DFT results

clean a-Al$_2$O$_3$ slab, surface Al atom (bonded to 3 O, and to N of the adsorbate; 0.2 Å below the adsorbate-free surface's top heavy atom) beside intact adsorbed HNMe2, coverage = 0.90/nm2
functional: HSE06 ΔSCF on r2SCAN+rVV10 geometries
remark: one small patch, and a learned potential made the glass
Al 2p3/2 binding energy shift relative to the substrate peak: -0.86 eV

bare alpha-quartz SiO$_2$ (0001) with a siloxane (Si–O–Si) bridged termination, Al atom (bonded to 2 C and Cl, and to O of the surface) of intact adsorbed AlMe2Cl, coverage = 0.70/nm2
functional: HSE06 ΔSCF on r2SCAN+rVV10 geometries
remark: not checked against measurements
Al 2p3/2 XPS chemical shift vs. gas-phase Al(CH3)2Cl (its Al bonded to 2 C and Cl): -1.44 eV